| Compound | Symmetry | Case | Functional | Calculated energy band gap [eV] | measured |
|---|---|---|---|---|---|
| w-BN | P63mc | +1% uniaxial strain along [11-20] | HSE06@PBE | 6.58 | unstrained BN (phase not stated): band gap = 6.0 eV (indirect) |